Calculated properties

With r²SCAN on HSE06 geometries, we obtain for a substitutional Os impurity at the Ti site (Os_{Ti}) in rutile titanium dioxide (No. 136) (charge -1, spin 1/2, about C2h symmetry, nucleus: Ti with 6 O at 1.93 to 2.03 Å, 3.58 Å from the atom with the most spin, mean of 4 alike) (remark: not checked against measurements) a ⁴⁷Ti quadrupolar coupling constant of -19.1 MHz.

With r²SCAN+rVV10, we obtain for the reaction W-O + HCl → W-Cl + H-O of one molecule with one W-O bond in non-crystalline WO3 (one bond chosen for product stability, 1.76 Å long, coordination 5 O at the attacked W and 2 W at the leaving O, angle at that O 126°) (remark: a learned potential made the glass; its cells are open ones, with large voids; the molecule splits at another bond first) a zero-point energy correction to the reaction energy (relative to the free gas and the empty glass) of 0.15 eV.

Calculations on a Zn atom (bonded to 5 O; 2.80 Å from the defect) at an O vacancy with one H 2.1 Å away (charge -1; as H on metal; the missing O was bonded to 1 Ga and 2 Zn; the metals nearest to the vacant site are Ga at 1.4 Å, Zn at 1.7 Å, Zn at 1.7 Å, Zn at 2.9 Å and Ga at 3.2 Å) in amorphous Ga-Zn oxide (Ga:Zn = 1:5) with r2SCAN (remark: such values missed their lab check; a learned potential made the glass; metals trap two of the electrons, and in HSE06 such forms are almost never as stable as charge +1) yield a ⁶⁷Zn quadrupole coupling C_Q (eQV_zz/h) of 20.0 MHz and an electric-field-gradient (EFG) asymmetry η of 0.36.

Calculations on the Ti interstitial (Ti_{i}) in rutile germanium dioxide (in the lowest-energy configuration along its migration path) with PBEsol (remark: not checked against measurements) yield a lowest of the three principal elastic dipole components, charge +2, Fermi level pinned to the VBM (positive = lattice dilation) of 29.9 eV, a middle principal elastic dipole moment at charge +2, Fermi level at VBM (sign convention: positive expands the crystal) of 42.2 eV and a highest principal component of the elastic dipole tensor, P_max (charge state +2, Fermi level at the valence band maximum, positive for expansion of the host) of 42.7 eV.